First-principles data

At the rev-vdW-DF2 level, AlInGaBSb2As2 (space group Pm) (remark: doubtful: it includes the strain energy of another functional's geometry) shows a ΔHf of 0.03 eV atom⁻¹.
According to PET-OMAD-S (machine-learned potential), Pb4HgSTe4 (space group R3m) has a lowest zone-center optical phonon frequency (negative if imaginary) of 28.44 1/cm.